compound	system	method	remark	result
Ru(C₂H₅)(CO)₂(ads) → Ru(C₂H₅)(CO)(ads) + CO(ads) on Ru(10-15)	-	optB88-vdW//rev-vdW-DF2	the same calculation in rev-vdW-DF2 missed its lab check	forward barrier E_a,fwd, referenced to the adsorbed reactant 0.02 eV
the reaction H2O* → OH* + H* on Mo(110) precovered with 6.2 Br per nm²	1.12 nm² cell	rev-vdW-DF2	this method missed its lab check on clean surfaces' barriers	forward barrier E_a,fwd, referenced to the adsorbed reactant 0.59 eV; reverse barrier height, E_b,rev, from products at infinite separation on the surface 1.73 eV; TS energy shift, covered minus clean surface, gas-referenced 0.23 eV
the reaction SiF2I* → SiF2* + I* on Ni/Si-terminated NiSi(111)	-	rev-vdW-DF2	this method missed its lab check	forward barrier E_a,fwd, referenced to the adsorbed reactant 0.18 eV
surface reaction CH₃CH₂CH₂CH₂_ads → CH₃CH₂CHCH₂_ads + H_ads on single-crystal Rh(211)	-	rev-vdW-DF2	this method missed its lab check	forward barrier E_a,fwd, referenced to the adsorbed reactant 0.07 eV
the reaction Al(C2H5)2F* → Al(C2H5)F* + C2H5* on Al/Ir-terminated IrAl(110)	-	optB88-vdW//rev-vdW-DF2	the same calculation in rev-vdW-DF2 missed its lab check	forward barrier E_a,fwd, referenced to the adsorbed reactant 0.15 eV; transition-state level on the energy profile, with the gas-phase reactant as zero -2.10 eV
reaction Ir(CH2CHCCH2)(Cp)* → Ir(Cp)* + CH2CHCCH2* on Ir(211)	-	RPBE//rev-vdW-DF2	-	forward barrier E_a,fwd, referenced to the adsorbed reactant 0.23 eV
the reaction SiFI3* → SiFI2* + I* on Si-terminated CoSi2(111)	-	RPBE//rev-vdW-DF2	the reactant is unbound in this method, so this means little	forward barrier E_a,fwd, referenced to the adsorbed reactant 0.56 eV
loss of one H atom from adsorbed CHOH to the Al/Ni-terminated NiAl(110) surface, leaving HCO* and H*	-	r2SCAN+rVV10//rev-vdW-DF2	the same calculation in rev-vdW-DF2 missed its lab check	forward barrier E_a,fwd, referenced to the adsorbed reactant 0.67 eV